{"compound": "monoclinic HfO2(010) between Pt(111) electrodes", "system": "O atom (bonded to 4 Hf at 2.13 to 2.31 Å; 4.2 Å into the monoclinic HfO2(010) from the electrode's outer plane) in a stack", "method": "r²SCAN ΔSCF", "remark": "atoms' shifts narrowly missed their lab check; one small model of the interface; the shift's zero is unsure by a few tenths of an eV", "O 1s BE shift (reference: mean peak position in monoclinic HfO2(010), 3–5.5 Å from the metal) [eV]": -0.03}
{"compound": "a-InGaZnO4 (cooling rate 270 K/ps)", "system": "O atom (neighbours Zn at 1.92 Å (which has 4 O), Zn at 1.95 Å (4 O), Zn at 1.99 Å (4 O), Zn at 2.03 Å (4 O); 3.13 Å from the defect) at an O vacancy (charge +2; the missing O was bonded to 2 In and 2 Zn; nearest metals In at 2.2 Å, In at 2.4 Å, Zn at 2.7 Å, Zn at 2.9 Å and Zn at 3.1 Å)", "method": "r²SCAN ΔSCF", "remark": "not checked against measurements; a learned potential made the glass; without the cell's charged background, about 0.2 eV higher per unit of positive charge", "O 1s core-level binding energy shift relative to the O average in the defect-free film [eV]": 0.78}
{"compound": "amorphous Ga2O3", "system": "O atom (neighbours Ga at 1.82 Å (which has 4 O), Ga at 1.91 Å (5 O), Ga at 1.93 Å (5 O); 2.64 Å from the defect) at an O vacancy (charge +2; the missing O was bonded to 3 Ga; nearest metals Ga at 2.6 Å, Ga at 2.8 Å, Ga at 2.8 Å, Ga at 3.0 Å and Ga at 3.2 Å)", "method": "r²SCAN ΔSCF", "remark": "not checked against measurements; a learned potential made the glass; without the cell's charged background, about 0.2 eV higher per unit of positive charge", "O 1s core-level binding energy shift relative to the O average in the defect-free film [eV]": 0.30}
{"compound": "amorphous phase of In-Ga-Zn-O with 2:2:1 cation stoichiometry", "system": "O atom (of a hydroxyl; neighbours Ga at 1.87 Å (which has 4 O), Ga at 2.05 Å (5 O); H at 0.997 Å; 1.0 Å from the defect) at interstitial H (charge +1; as a hydroxyl; nearest metals Ga at 2.2 Å, Ga at 2.5 Å, Ga at 2.7 Å, In at 2.8 Å and Ga at 3.3 Å)", "method": "LAK ΔSCF on r²SCAN geometries", "remark": "a learned potential made the glass; without the cell's charged background, about 0.2 eV higher per unit of positive charge", "O 1s core-level binding energy shift relative to the O average in the defect-free film [eV]": 1.41}
{"compound": "all-amorphous HfO2-on-InGa3Zn2O8 stack", "system": "O atom (bonded to 1 Ga at 1.90 Å and 2 Hf at 2.01 to 2.05 Å; 0.7 Å into the amorphous HfO2 from the interface) in a stack", "method": "HSE06 ΔSCF", "remark": "atoms' shifts narrowly missed their lab check; one small model of the interface; includes this model's interface dipole", "ΔE_B(O 1s) referenced to the average line position inside the a-InGa3Zn2O8 layer [eV]": 0.10}
{"compound": "amorphous phase of In-Ga-Zn-O with 4:2:3 cation stoichiometry", "system": "O atom (of a hydroxyl; neighbours In at 2.17 Å (which has 5 O), In at 2.32 Å (6 O), In at 2.43 Å (5 O); H at 0.977 Å; 0.98 Å from the defect) at an O vacancy holding two H (charge +2; as one H on metal and a hydroxyl; the missing O was bonded to 3 In; nearest metals In at 2.1 Å, In at 2.5 Å, Zn at 2.8 Å, In at 2.9 Å and Zn at 3.4 Å)", "method": "LAK ΔSCF on r²SCAN geometries", "remark": "a learned potential made the glass; without the cell's charged background, about 0.2 eV higher per unit of positive charge", "O 1s core-level binding energy shift relative to the O average in the defect-free film [eV]": 1.77}
{"compound": "4H-SiC", "space_group": "P6_3mc", "system": "O interstitial paired with the O interstitial (O_i–O_i), 4H polytype, charge 0, on the C site with 4 Si at 1.88 to 1.90 Å, atom: O with 1 C at 1.40 Å and 1 Si at 1.74 Å, part of the defect", "method": "HSE06 ΔSCF on r²SCAN geometries", "remark": "such values missed their lab check", "O 1s core-level shift with respect to O_C in the +2 charge state [eV]": -2.61}
{"compound": "amorphous phase of In-Ga-Zn-O with 1:2:1 cation stoichiometry", "system": "O atom (of a hydroxyl; neighbours Ga at 1.92 Å (which has 5 O), Zn at 2.07 Å (5 O); H at 0.971 Å; 0.97 Å from the defect) at interstitial H (charge -1; as a hydroxyl; nearest metals Ga at 2.4 Å, Zn at 2.5 Å, Zn at 2.5 Å, In at 2.6 Å and Ga at 2.8 Å)", "method": "LAK ΔSCF on r²SCAN geometries", "remark": "a learned potential made the glass; metals trap two of the electrons, and in HSE06 such forms are almost never as stable as charge +1; without the cell's charged background, about 0.2 eV higher per unit of positive charge", "O 1s core-level binding energy shift relative to the O average in the defect-free film [eV]": 1.44}
{"compound": "bare RuAl (110) substrate", "system": "O atom (in C3H9OSi; bonded to Si, and to 2 Al and Ru of the surface) of reacted SiMe3(OMe) (split into C3H9OSi (on Al and Ru) and CH3 (on Al and Ru)), θ = 1.00 nm⁻²", "method": "r²SCAN ΔSCF on r²SCAN+rVV10 geometries", "remark": "not checked against measurements; other products may be lower", "core-level O 1s binding-energy shift (relative to O bonded to C and Si in gaseous SiMe3(OMe), after adding the adsorbate-free surface's work function) [eV]": -1.51, "initial-state part of the O 1s shift (relative to O bonded to C and Si in gaseous SiMe3(OMe), after adding the adsorbate-free surface's work function) [eV]": 1.93, "final-state (screening) part of the O 1s shift (relative to O bonded to C and Si in gaseous SiMe3(OMe), after adding the adsorbate-free surface's work function) [eV]": -3.44}
{"compound": "bare Rh(111)", "system": "O atom (bonded to Mo, and to Rh of the surface; one of 2 alike) of intact adsorbed MoO2Cl2, coverage 1.01 per nm²", "method": "RPBE ΔSCF on r²SCAN+rVV10 geometries", "remark": "not checked against measurements; at best metastable, as a reacted form is lower", "ΔBE(O 1s) vs. O bonded to Mo in MoO2Cl2(g) (adsorbate-free surface work function Φ added) [eV]": -3.32}
{"compound": "bare Cu(111) slab", "system": "O atom (in OH; bonded to H, and to 2 Cu of the surface) of reacted H2O2 (split into 2 × OH (on Cu)), θ = 1.14 nm⁻²", "method": "r²SCAN ΔSCF on r²SCAN+rVV10 geometries", "remark": "not checked against measurements; other products may be lower", "O 1s BE shift from O bonded to H and O in H2O2 vapor, with the adsorbate-free surface's WF added [eV]": -5.49, "initial-state part of the O 1s shift (relative to O bonded to H and O in gaseous H2O2, after adding the adsorbate-free surface's work function) [eV]": -1.07, "final-state (screening) part of the O 1s shift (relative to O bonded to H and O in gaseous H2O2, after adding the adsorbate-free surface's work function) [eV]": -4.42}
{"compound": "baddeleyite-type HfO2", "system": "Sn substituting for Hf paired with Al substituting for Hf (Sn_Hf–Al_Hf), charge -1, atom: O with 1 Al at 1.92 Å, 1 Sn at 2.07 Å and 1 Hf at 2.14 Å, 1.9 Å from the defect", "method": "HSE06 ΔSCF on r²SCAN geometries", "remark": "such values missed their lab check", "O 1s XPS chemical shift vs. the equivalent site in the defect-free crystal [eV]": -0.33, "O 1s core-level binding energy shift relative to the average over O sites in the perfect crystal [eV]": -0.59}